Computed values

| Formula | Symmetry | Case | Theory | Remark | Result |
|---|---|---|---|---|---|
| cubic (zinc blende) AlN with 18.8 cation% substitutional Ca and compensating N vacancies (6.25% of N sites) | - | relaxed lattice parameters and positions (zero stress), one Al39Ca9N45 SQS, no configurational averaging | HSE06 on r2SCAN+rVV10 geometries | not checked against measurements | valence band top measured from that of the wurtzite phase, using anion alignment 0.00 eV; conduction-band offset relative to the wurtzite phase, aligned at the anions 0.50 eV |
| zirconium trialuminide | No. 139 | vacancy on the Zr sublattice, Strukturbericht D0_23 | GGA-PBEsol | the same calculation in r2SCAN missed its lab check on diffusion in compounds | Em in the basal plane 3.45 eV; sum of defect formation energy and basal-plane migration barrier, stoichiometric crystal at 300 °C 5.03 eV |
| reaction Ir(EtCp)(chd)(g) + 9/2 CH3CH2OH(g) → Ir(s) + 9/2 CH3CHO(g) + 13/2 C2H4(g) | - | chd: 1,3-cyclohexadiene | r2SCAN+rVV10//rev-vdW-DF2 | this method missed its lab check, putting depositions too far uphill | electronic energy change of the reaction, ΔE 5.74 eV; reaction free energy ΔG(T = 200 °C, pi = 1 bar for each gas) 0.32 eV; reaction free energy ΔG(T = 300 °C, pi = 1 bar for each gas) -0.65 eV; reaction free energy ΔG(T = 400 °C, pi = 1 bar for each gas) -1.61 eV |
| perovskite modification of BaTiO3 | - | (001) film, +2% biaxial epitaxial strain, Amm2, apc ≤ bpc | DFT-LDA | not checked against measurements | unit cell parameter a 4.027 angstrom; cell length b 4.027 angstrom; unit-cell dimension c 3.882 angstrom; Vf.u. 62.95 Å^3; average inter-octahedral bond angle at the shared anions 172.0 deg |